Calculated properties

| Compound | Case | Theory | Remark | Relative electronic energy of the product complex (separated reactants set to zero) [kJ/mol] |
|---|---|---|---|---|
| aqueous Ge-O scission with H3PO4 as the etching species (Ge(OH)3-OSiH3 cluster for SiGe oxide) | 1 extra explicit H2O, etchant concentration 1 mol/L, stepwise via adduct | ωB97M-V/SMD//B3LYP-D4 | this method missed its lab check | -46.2 |
| cleavage of the Si–O bond by HF in water for the Si(OH)2F-OSi(OH)3 cluster model of SiO2 | with 6 extra explicit water molecules and 1 M etchant, via an associative route | ωB97M-V/SMD//B3LYP-D4 | this method missed its lab check | -69.2 |
| the aqueous cleavage of the Si-H bond of SiH2(NH2)-H (a cluster model of hydrogen-rich nitride or polysilazane) by HF | 3 further explicit waters, etchant at 1 mol/L, associative path | ωB97M-V/SMD//B3LYP-D4 | this method missed its lab check | -164.2 |
| wet-etch step in which aqueous F⁻ breaks the Ta-O bond of the Ta2O5 cluster model TaO(OH)2-OTaO(OH)2 | 6 additional explicit water molecules, 1 M etchant, pathway in which the metal first binds the incoming group | ωB97M-V/SMD//B3LYP-D4 | this method missed its lab check; includes the metal's uptake of water; the metal may hold too few waters; forms with a further bridge, which can be much lower, were left out | -171.4 |
| NH3-facilitated reaction of water with Si(OH)3-H that breaks the Si–H bond in aqueous solution | with 3 extra explicit water molecules and 1 M etchant, via an associative route | ωB97M-V/SMD//B3LYP-D4 | this method missed its lab check | -108.6 |
| aqueous cleavage of the In-O bond of In(OH)2(H2O)-OZn(OH)(H2O)2 (a cluster model of an oxide of In, Ga, Zn or Sn, such as IGZO or ITO) by H2O2 (keeping its O-O bond) | 3 additional explicit water molecules, 1 M etchant, pathway in which the metal first binds the incoming group | ωB97M-V/SMD//B3LYP-D4 | this method missed its lab check; includes the metal's uptake of water; the metal may hold too few waters; forms with a further bridge, which can be much lower, were left out | -69.0 |
| aqueous cleavage of the Si-Ge bond of SiH-Ge at a corner of a ten-atom cage cut from silicon and capped with H, as on a (111) face, with Si elsewhere (a cluster model of SiGe) by F⁻ | with 3 extra explicit water molecules and 1 M etchant, via an associative route | ωB97M-V/SMD//B3LYP-D4 | this method missed its lab check | -50.3 |
| the aqueous cleavage of the Si-Si bond of SiH(OH)-Si on an edge of a ten-atom cage cut from silicon and capped with H, as on a (100) face (a cluster model of silicon) by HF2⁻ with NH4⁺ | 3 further explicit waters, etchant at 1 mol/L, its parts already together, associative path | ωB97M-V/SMD//B3LYP-D4 | this method missed its lab check | -120.6 |
| the aqueous cleavage of the Al-As bond of Al(OH)2(H2O)-AsH2 (a cluster model of AlAs) by HF | 3 further explicit waters, etchant at 1 mol/L, a path on which the metal first binds the new group | ωB97M-V/SMD//B3LYP-D4 | this method missed its lab check; includes the metal's uptake of water; the metal may hold too few waters | -163.7 |
| Si–Si bond cleavage by water in the Si cluster model Si(OH)3-SiH(SiH3)2 in the aqueous phase | associative mechanism, in pure water, 3 extra water molecules treated explicitly | ωB97M-V/SMD//B3LYP-D4 | this method missed its lab check | -136.5 |
| cleavage of the Si–O bond by H3PO4 in water for the Si(OH)2F-OSiH3 cluster model of SiO2 | 1 extra explicit H2O, etchant concentration 1 mol/L, stepwise via adduct | ωB97M-V/SMD//B3LYP-D4 | this method missed its lab check | -34.4 |
| the aqueous oxidation of the Si-H bond of SiF3-H by peracetic acid with HF | 3 further explicit waters, etchant at 1 mol/L, its parts already together, multistep oxidation | ωB97M-V/SMD//B3LYP-D4 | this method missed its lab check | -549.0 |
| Si-C bond of SiF3-CH2NH2 cleaved by water in aqueous solution (a cluster model of an as-made or plasma-treated low-k film) | associative mechanism, in pure water, 3 extra water molecules treated explicitly | ωB97M-V/SMD//B3LYP-D4 | this method missed its lab check | -221.8 |